compound; symmetry; case; method; remark; result
diamond cubic silicon; Fd-3m; S_Si center, q = +1, S = 1/2, n_def = 1 × 10²⁰ cm⁻³, no scattering by free electrons or holes; PBEsol (partly with r2SCAN force constants) + T-matrix and Boltzmann transport; "the same calculation in r2SCAN missed its lab check on dopants that give free carriers; leaves out scattering by the defect's spin or reorientation; from a small supercell, whose images affect the defect strongly"; "κ_ph at T = 200 K 104 W/m·K; κ_ph at T = 400 K 54.9 W/m·K; κ_ph at T = 600 K 37.9 W/m·K"
gaseous SnHCl2; -; name: dichlorohydridotin; r2SCAN-D4//ωB97X-D3(BJ); not checked against measurements; "vertical ionisation energy (VIE) 9.18 eV; adiabatic IP 8.33 eV; vertical electron affinity (VEA) 2.40 eV; adiabatic EA 3.14 eV; first VDE of the corresponding monoanion 3.50 eV"
anion dissociation (ZrF2(OH)⁻ → ZrF(OH) + F⁻, gas phase); -; -; ωB97M-V//ωB97X-D3(BJ); "not checked against measurements; a ground state's spin is unsure"; energy change on dissociation at 0 K 4.36 eV
Ge(100)(2×1)-Cl, one Cl atop each dimer atom; -; "etch step (*Ge)2GeCl2 + Cl(g) → (*Ge)GeCl3 + *Ge• (Cl• breaking the Ge-Ge back bond; once the site has reacted with 1 Cl2), surface unit cell of 1.28 nm²"; transition-state theory on HSE06-D3(BJ)//r2SCAN+rVV10 with a ωB97M-V cluster correction; "r2SCAN+rVV10 missed its lab check on barriers; includes the strain of a crowded layer; semilocal DFT tends to lower or remove radicals' barriers; the path was followed in a higher electronic state; without the halogen atom's spin-orbit coupling"; "log10 of the reaction rate per free site (s⁻¹) from the gas at 1 Torr and 25 °C 3.6; log10 of the reaction rate per free site (s⁻¹) from the gas at 1 Torr and 250 °C 3.5; log10 of the reaction rate per free site (s⁻¹) from the gas at 1 Torr and 600 °C 3.6"
interstitial O in a stack of a-HfO2 between W(110) electrodes, O-enriched by 6.2 per nm²; -; 1.3 Å from the outermost electrode layer at interface 1, areal density 8.8×10¹³ cm⁻²; DFT-r2SCAN; "one site in one model; includes a wider rearrangement of the stack; only its sign was checked against measurements"; ΔΦ_B,n (> 0 when the effective work function increases) -0.04 eV
Al7InN8; Cm; As_i center, ordered alloy; DFT-HSE06; -; "shortest As–N bond length, q = +3 1.86 Å; shortest As–N bond length, q = +1 1.73 Å; shortest As–N bond length, q = 0 1.79 Å; shortest As–N bond length, q = -1 1.86 Å"
the gas-phase reaction TiCl3(NEtMe) → TiHCl3 + MeN=CHMe; -; -; ωB97M(2)//PBE0-D3(BJ); not checked against measurements; 298 K reaction enthalpy 228.2 kJ/mol
amorphous phase of In-Ga-Zn-O with 1:3:2 cation stoichiometry; -; Zn atom (bonded to 4 O at 1.94 to 2.11 Å), quenched sample no. 2, free of defects; DFT-r2SCAN; "such values missed their lab check; a learned potential made the glass"; "⁶⁷Zn quadrupolar coupling constant C_Q 21.8 MHz; quadrupole asymmetry parameter η 0.08"
the gas-phase reaction BCl2(NHEt) → BCl2(NH2) + C2H4; -; -; CCSD(T)//PBE0-D3(BJ); not checked against measurements; 298 K reaction enthalpy 72.5 kJ/mol
excess Li atom in non-crystalline CaMgSi2O6; -; +1 charge state, average over supercells; PBEsol on r2SCAN geometries; "not checked against measurements; a learned potential made the glass"; E_m for migration 10 Å away from the lowest-energy site 1.03 eV
free-standing (111) slab of polar orthorhombic (Pca21) ZrO2 with 6 cation layers; -; bulk P ∥ c, 1×2 cell, 2 × [OH⁻(ads) on the +P face, H⁺(ads) on the −P face] per 92 Å² cell; r2SCAN+rVV10; "the same calculation in HSE06 missed its lab check; sensitive to the arrangement of H; the k-mesh can miss a band edge"; "IP (bulk VBM, P⁺ surface) 6.71 eV; ionisation potential from the bulk valence band maximum at the negatively polarised face 6.45 eV"
amorphous GaZnO_x (Ga/Zn = 2/1); -; "Zn atom (bonded to 4 O; 3.91 Å from the defect) at an O vacancy holding one H (charge -1; as H on metal; the missing O was bonded to 2 Ga and 1 Zn; nearest metals Ga at 1.4 Å, Zn at 1.5 Å, Ga at 2.1 Å, Zn at 3.1 Å and Ga at 3.3 Å)"; LAK on r2SCAN geometries; "such values missed their lab check; a learned potential made the glass; metals trap two of the electrons, and in HSE06 such forms are almost never as stable as charge +1"; ⁶⁷Zn quadrupolar coupling constant C_Q -17.6 MHz